a-HfO2 with OH coverage of 6.7 nm⁻², N atom (bonded to 2 C and Zr, and to Hf of the surface) of intact adsorbed ZrCp(NMe2)3, θ = 0.84 nm⁻²; r²SCAN ΔSCF on r²SCAN+rVV10 geometries (remark: not checked against measurements; one small patch, and a learned potential made the glass; a bond of the surface opens); XPS chemical shift of N 1s relative to nitrogen bonded to 2 C and Zr in gaseous cyclopentadienyl tris(dimethylamino)zirconium -0.36 eV; initial-state part of the N 1s shift (relative to N bonded to 2 C and Zr in gaseous ZrCp(NMe2)3) 0.45 eV; final-state (screening) part of the N 1s shift (relative to N bonded to 2 C and Zr in gaseous ZrCp(NMe2)3) -0.81 eV
β-Si3N4 (0001) with surface densities of 6.0 nm⁻² for NH2 and 6.0 nm⁻² for NH, N atom (in C9H24HfN3; bonded to 2 C and Hf; accepting an H bond from N; one of 3 alike) of the adsorbed product of the step N-H* + Hf(NEtMe)4 → N-Hf(NEtMe)3* + HNEtMe, θ = 0.67 nm⁻²; HSE06 ΔSCF on r²SCAN+rVV10 geometries (remark: not checked against measurements; the product may have lower forms); N 1s binding energy shift vs. N bound to 2 C and Hf in gaseous TEMAH -1.50 eV
Si3N4 with an overlayer of SiO2 (model 2), N atom (bonded to 3 Si at 1.72 to 1.93 Å; 1.9 Å from the defect's centre; 1.3 Å into the amorphous Si3N4 from the interface) at a Si dangling bond (backed by three N) (charge -1; 2.3 Å into the amorphous Si3N4 from the interface) in a stack; r²SCAN ΔSCF on HSE06 geometries (remark: atoms' shifts narrowly missed their lab check; one small model of the interface); core-level shift (CLS) of N 1s from its mean binding energy inside the pristine (defect-free) amorphous Si3N4 -1.13 eV
dried a-SiO2 slab with a free OH coverage of 1.4 nm⁻² and strained Si exposed at the surface, N atom (bonded to H, N and C) of intact adsorbed benzotriazole, θ = 0.69 nm⁻²; HSE06 ΔSCF on r²SCAN+rVV10 geometries (remark: not checked against measurements; one small patch, and a learned potential made the glass; the surface is metastable, as it has a lower form; less sure, as electrons probably drifted into a level that the hole pulls down); core-level N 1s binding-energy shift (relative to N bonded to H, C and N in gaseous benzotriazole) 1.88 eV